Simulation summary

According to r2SCAN+rVV10, MnSbO4 (space group #109) has a largest local moment of 3.41 μ_B, a magnetisation μ_0M of 0.71 T, a magnitude of the spin polarisation P at the Fermi energy of 100 % and an energy of the lowest non-ferromagnetic order relative to the ferromagnetic state of 53 meV per magnetic atom.

According to DFT (r2SCAN), FeO2 (iron dioxide) (space group #13) has a largest local moment of 3.58 μ_B, a magnetisation μ_0M of 0.00 T, a magnitude of the spin polarisation P at the Fermi energy of 0.0 % and an energy of the lowest non-ferromagnetic order relative to the ferromagnetic state of -174 meV per magnetic atom.

At the r2SCAN+U level, Li3CoCr2O6 (space group C2/m) shows a largest local moment of 2.40 μ_B, a magnetisation μ_0M of 0.00 T and an energy of the lowest non-ferromagnetic order relative to the ferromagnetic state of -41 meV per magnetic atom.

At the DFT (r2SCAN) level, Ta2MnB2 (space group #127) shows a largest local moment of 1.35 μ_B, a magnetisation μ_0M of 0.00 T, a magnitude of the spin polarisation P at the Fermi energy of 0.0 % and an energy of the lowest non-ferromagnetic order relative to the ferromagnetic state of -27 meV per magnetic atom.

According to r2SCAN+U, MnUF6 (space group #11) (remark: the magnetic order is undecided) has a largest local moment of 4.25 μ_B, a magnetisation μ_0M of 0.00 T and an energy of the lowest non-ferromagnetic order relative to the ferromagnetic state of 0.0 meV per magnetic atom.

At the DFT (r2SCAN) level, K2Na3Mn2I9 (space group R3) shows a largest local moment of 4.43 μ_B, a magnetisation μ_0M of 0.00 T and an energy of the lowest non-ferromagnetic order relative to the ferromagnetic state of 0.0 meV per magnetic atom.

In experiments on MoF3 (R-3c), the ordered moment is 3 μB (rhombohedral VF3 type, for Mo, approximate, neutron diffraction). At the r2SCANh level, MoF3 (molybdenum trifluoride) (space group #167) shows a largest local moment of 1.71 μ_B, a magnetisation μ_0M of 0.00 T and an energy of the lowest non-ferromagnetic order relative to the ferromagnetic state of -35 meV per magnetic atom.

According to r2SCAN+U, K8Ni2Mo3O16 (space group #2) (remark: the magnetic order is undecided) has a largest local moment of 0.88 μ_B, a magnetisation μ_0M of 0.00 T and an energy of the lowest non-ferromagnetic order relative to the ferromagnetic state of 0.0 meV per magnetic atom.

At the r2SCAN+U level, RbCrF3 (space group #189) shows a largest local moment of 2.83 μ_B, a magnetisation μ_0M of 0.00 T and an energy of the lowest non-ferromagnetic order relative to the ferromagnetic state of -103.2 meV per magnetic atom.

According to r2SCAN+U, Rb7Fe2F11 (space group C2/c) has a largest local moment of 3.45 μ_B, a magnetisation μ_0M of 0.00 T and an energy of the lowest non-ferromagnetic order relative to the ferromagnetic state of -58 meV per magnetic atom.

At the DFT (r2SCAN) level, TiMnSi (space group P-62m) shows a largest local moment of 3.07 μ_B and a magnitude of the spin polarisation P at the Fermi energy of 29 %.

Measurements on MnNi3 (Pm-3m) find an ordered moment of 3.2 μB (for Mn, ordered alloy) and a saturation magnetisation of 1.11 T (Cu3Au type, ordered, annealed near 400 C, low temperature, approximate). According to DFT (r2SCAN), L12 MnNi3 has a largest local moment of 3.54 μ_B, a magnetisation μ_0M of 1.45 T and a magnitude of the spin polarisation P at the Fermi energy of 30 %.

According to r2SCAN+U, Mn2MoO4 (space group #227) has a largest local moment of 4.21 μ_B, a magnetisation μ_0M of 1.10 T and an energy of the lowest non-ferromagnetic order relative to the ferromagnetic state of -69 meV per magnetic atom.

According to DFT (r2SCAN), Ca2TiF6 (space group #139) has a largest local moment of 1.49 μ_B, a magnetisation μ_0M of 0.20 T and an energy of the lowest non-ferromagnetic order relative to the ferromagnetic state of 0.0 meV per magnetic atom.

At the r2SCAN+rVV10 level, TlVI3 (space group P63/mmc) shows a largest local moment of 2.57 μ_B, a magnetisation μ_0M of 0.00 T and an energy of the lowest non-ferromagnetic order relative to the ferromagnetic state of -96 meV per magnetic atom.

According to r2SCAN+U, KCuNiF6 (space group #166) has a largest local moment of 1.58 μ_B.

At the DFT (r2SCAN) level, Ti2ReO6 (space group #136) (remark: the magnetic order is undecided) shows a largest local moment of 0.53 μ_B, a magnetisation μ_0M of 0.00 T, a magnitude of the spin polarisation P at the Fermi energy of 0.0 % and an energy of the lowest non-ferromagnetic order relative to the ferromagnetic state of -4 meV per magnetic atom.

According to DFT (r2SCAN), K2CoI4 (space group #121) has a largest local moment of 2.48 μ_B, a magnetisation μ_0M of 0.12 T and an energy of the lowest non-ferromagnetic order relative to the ferromagnetic state of 1 meV per magnetic atom.

According to DFT (r2SCAN), EuZnBiSb (space group #139) has a largest local moment of 6.90 μ_B, a magnetisation μ_0M of 0.00 T, a magnitude of the spin polarisation P at the Fermi energy of 0.0 % and an energy of the lowest non-ferromagnetic order relative to the ferromagnetic state of -12 meV per magnetic atom.

According to DFT (r2SCAN), NpMnB4 (space group Pbam) has a largest local moment of 3.02 μ_B, a magnetisation μ_0M of 0.00 T, a magnitude of the spin polarisation P at the Fermi energy of 0.0 % and an energy of the lowest non-ferromagnetic order relative to the ferromagnetic state of -21 meV per magnetic atom.

At the r2SCAN+rVV10 level, NaGdSe2 (space group #166) shows a largest local moment of 6.99 μ_B, a magnetisation μ_0M of 0.00 T and an energy of the lowest non-ferromagnetic order relative to the ferromagnetic state of -2 meV per magnetic atom.

At the DFT (r2SCAN) level, antiperovskite MgCo3C shows a largest local moment of 1.23 μ_B, a magnetisation μ_0M of 0.00 T, a magnitude of the spin polarisation P at the Fermi energy of 0.0 % and an energy of the lowest non-ferromagnetic order relative to the ferromagnetic state of -34 meV per magnetic atom.

At the DFT (r2SCAN) level, NaCuFe2Se3S (space group #1) shows a largest local moment of 3.36 μ_B, a magnetisation μ_0M of 0.00 T and an energy of the lowest non-ferromagnetic order relative to the ferromagnetic state of -401 meV per magnetic atom.

According to DFT (r2SCAN), MnPdH3 (space group C2/c) has a largest local moment of 3.49 μ_B, a magnetisation μ_0M of 0.00 T, a magnitude of the spin polarisation P at the Fermi energy of 0.0 % and an energy of the lowest non-ferromagnetic order relative to the ferromagnetic state of -103 meV per magnetic atom.

According to DFT (PBE), Cs2SrVI6 (space group P21/c) has a largest local moment of 2.64 μ_B, a magnetisation μ_0M of 0.00 T and an energy of the lowest non-ferromagnetic order relative to the ferromagnetic state of -1 meV per magnetic atom.

At the DFT (r2SCAN) level, RaCuSi2O6 (space group #123) shows a largest local moment of 0.67 μ_B, a magnetisation μ_0M of 0.00 T and an energy of the lowest non-ferromagnetic order relative to the ferromagnetic state of -7.9 meV per magnetic atom.

Measurements on NiS (P63/mmc) find an ordered moment of 1.5 μB (B8, for Ni, 0 K). According to r2SCAN+rVV10, α-NiS (space group P63/mmc) has a largest local moment of 1.19 μ_B, a magnetisation μ_0M of 0.00 T and an energy of the lowest non-ferromagnetic order relative to the ferromagnetic state of -255 meV per magnetic atom.

At the DFT (r2SCAN) level, rhombohedral titanium trifluoride shows a largest local moment of 0.72 μ_B and a magnetisation μ_0M of 0.21 T.

According to DFT (r2SCAN), ScV2Mn6Ge4 (space group #191) has a largest local moment of 2.57 μ_B, a magnetisation μ_0M of 0.00 T and a magnitude of the spin polarisation P at the Fermi energy of 0.0 %.

According to r2SCAN+U, CdFeO3 (space group R-3c) has a largest local moment of 3.73 μ_B, a magnetisation μ_0M of 0.88 T and a magnitude of the spin polarisation P at the Fermi energy of 100 %.

According to DFT (r2SCAN), Sr4LaRh12 (space group #119) has a largest local moment of 0.30 μ_B, a magnetisation μ_0M of 0.07 T, a magnitude of the spin polarisation P at the Fermi energy of 5 % and an energy of the lowest non-ferromagnetic order relative to the ferromagnetic state of 1 meV per magnetic atom.

At the r2SCAN+U level, K2MnCl2F4 (space group #139) (remark: the magnetic order is undecided) shows a largest local moment of 2.58 μ_B, a magnetisation μ_0M of 0.18 T and an energy of the lowest non-ferromagnetic order relative to the ferromagnetic state of 0.0 meV per magnetic atom.